DFT results

Within HSE06 on r2SCAN geometries, an O atom (bonded to 1 In, 1 Ga and 2 Zn; 3.70 Å from the defect) at interstitial H (charge -1; as H on metal; nearest metals Zn at 1.7 Å, In at 1.9 Å, Zn at 2.4 Å, In at 3.1 Å and Ga at 3.5 Å) in InGaZnO4 in the amorphous state (remark: such values missed their lab check; a learned potential made the glass; usually not the lowest form at this charge) is found to have a C_Q (e²qQ/h) of ¹⁷O of -1.37 MHz.
Within HSE06, an O(N) center in Al7ScN8 (Cm, #8) (an ordered alloy, on the 2a site with 3 Al + 1 Sc neighbours at a mean 1.92 Å) (remark: a lower state may be missing; a charge may not be stable; this method missed its lab check on levels) is found to have a luminescence band width at 300 K for capture of a hole by the defect with charge 0 of 0.74 eV.
Tetrakis(dimethylamido)hafnium adsorbed on a full inhibitor layer of acetic acid (bound by AcOH + OH* → C2H3O2* + H2O; 5.4 per nm²) on a-Al2O3 slab with 7.2 surface OH per nm² (1.11 nm² cell, gas at 10 Pa) was studied in transition-state theory on ωB97M-V//r2SCAN+rVV10 (remark: not checked against measurements; one patch of a glass that a learned potential made; the reference layer relaxed to a lower form; the slab has a lower form; with estimated vibrations), where its log10(equilibrium coverage) of the molecularly adsorbed species at 250 °C, as a fraction of sites and with reactions neglected equals -8.3.
MoCl5 adsorbed on a full inhibitor layer of 1-hexyne (bound by BuCCH → C6H9* + ½ H2; 5.4 per nm²) on bare (110) face of tungsten (1.48 nm² cell) was studied in transition-state theory on r2SCAN+rVV10 (remark: not checked against measurements; the adsorbed precursor is ionized, so this holds only at about one per cell; with estimated vibrations), where its Arrhenius parameter E_a of molecular desorption at 400 °C equals 1.07 eV, its log10 of the pre-exponential for desorption of the adsorbed molecule without reaction, in s⁻¹, at 400 °C equals 16.8, its log10 of the rate coefficient for molecular desorption in s⁻¹ at 250 °C equals 6.5, its log10 of the rate coefficient for molecular desorption in s⁻¹ at 400 °C equals 8.8 and its log10 of the rate coefficient for molecular desorption in s⁻¹ at 550 °C equals 10.3.